Simulation summary

RPA@PBEsol//r²SCAN+rVV10 gives EtOH adsorbed on amorphous Si3N4 with 4.3 NH2 and 4.3 NH per nm² (coverage 0.86 × 10¹⁴ cm⁻², molecular state) (remark: not checked against measurements; one small patch, and a learned potential made the glass; the surface is metastable, as it has a lower form) an adsorption energy (negative if bound) of -0.64 eV.